First-principles data

With r2SCAN meta-GGA, we obtain for hexagonal ZrAl₂B₆ in P6/mmm, No. 191 a Zr 4d electron count per atom (filled states) of 3.2, a DOS-weighted average of E − E_F over occupied Zr 4d states of -4.28 eV, an Al 3p electron count per atom (filled states) of 1.4, a DOS-weighted average of E − E_F over occupied Al 3p states of -7.72 eV, a B 2p electron count per atom (filled states) of 2.6 and a DOS-weighted average of E − E_F over occupied B 2p states of -5.57 eV.
Calculations on monoclinic NiV₂O₆·4H₂O in C2/c, No. 15 with r²SCAN+U yield a shortest O–H bond length of 0.97 Å, a shortest V–O bond length of 1.65 Å and a shortest Ni–O bond length of 2.01 Å.
With r²SCAN shifted to the HSE06 gap, we obtain for monoclinic Y₂SbH₃ in C2/m, No. 12 a n_∞ of 3.61, a high-frequency dielectric constant of 13.0, an optical constant n at 589 nm of 3.59, a Δn(λ → ∞) of 0.289, a Δn(589 nm) of 0.742 and a threshold energy for direct absorption of 1 per micrometer of 0.89 eV.
Calculations on rhombohedral Na₂PbHgCl₆ in R3, No. 146 with r²SCAN+rVV10 yield an electron effective mass in the ab plane of 1.3 m0 and an electron effective mass m_e* along the c direction of 1.1 m0.
Calculations on monoclinic ZrTeS₄ in C2/m, No. 12 with r²SCAN+rVV10 shifted to the HSE06 gap yield a n_∞ of 3.47, a high-frequency dielectric constant of 12.0, an optical constant n at 589 nm of 4.62, a Δn(λ → ∞) of 1.006, a Δn(589 nm) of 1.920 and a threshold energy for direct absorption of 1 per micrometer of 1.63 eV.
Calculations on monoclinic (I₂)(AsF₆) in C2/m, No. 12 with r²SCAN+rVV10 yield a ΔE_hull of 6 meV per atom, an E_coh per atom of 3.04 eV atom⁻¹, a theoretical density of 4.31 g cm⁻³ and an energy of formation including the spin-orbit interaction of -1.797 eV atom⁻¹.
Calculations on hexagonal PrAgSn in P6₃mc, No. 186 with r2SCAN meta-GGA yield a silver electric field gradient (V_zz) of 4.78 ×10²¹ V/m², an asymmetry parameter of the electric field gradient at Ag of 0.00, a tin electric field gradient (V_zz) of 5.54 ×10²¹ V/m² and an asymmetry parameter of the electric field gradient at Sn of 0.00.
With r²SCAN+rVV10, we obtain for triclinic Na₂HgPdCl₆ in P1, No. 1 a calculated E_g (direct) of 1.71 eV and a bandgap calculated with spin–orbit coupling (SOC) of 1.54 eV.
With r2SCAN meta-GGA, we obtain for hexagonal LaPt₄Ga in P6̄m2, No. 187 an elastic constant C11 of 245 GPa, an elastic constant C12 of 125 GPa, an elastic constant C13 of 126 GPa, an elastic constant C33 of 330 GPa and an elastic constant C44 of 17.8 GPa.
With r2SCAN meta-GGA, we obtain for tetragonal Sc₄ZrAl₅ in P4/mmm, No. 123 a L* value of 82, a CIE a* of -1, a colour coordinate b* of 4 and a metric chroma C*_ab of 4.
With r²SCAN+rVV10, we obtain for triclinic C₆H₁₂N₂O₄Pd in P1̄, No. 2 an elastic constant C44 of 8.5 GPa, an elastic constant C55 of 8.5 GPa, an elastic constant C66 of 5.0 GPa, an elastic constant C14 of -2.2 GPa, an elastic constant C15 of 0.8 GPa and an elastic constant C16 of -0.7 GPa.
With HSE06 hybrid DFT, we obtain for monoclinic LiFe₃Cl₈ in C2/m, No. 12 a calculated band-gap energy of 1.69 eV.